| compound | case | functional | remark | smallest bond length between Br of the adsorbate and Si of the surface [Å] |
|---|---|---|---|---|
| atomic Br adsorbed on Si-terminated NbSi2(10-12) precovered with 15.6 Si per nm² | 1.53 nm² cell | rev-vdW-DF2 | the surface itself rearranges; the layer rearranges into a lower form than its reference; an adsorbed state may be short-lived; the layer has a lower arrangement that the search missed; the layer is metastable | 2.28 |